Computed values

Zr5Al2Sn in Fmmm, Sc substituting for Zr (14-fold site), 1 in 20 by r2SCAN -> lattice constant a 10.44 Å, lattice constant b 10.45 Å, lattice constant c 12.55 Å, mean distance from the doped site to its 14 nearest neighbours 3.218 Å, change in volume per atom 0.141 %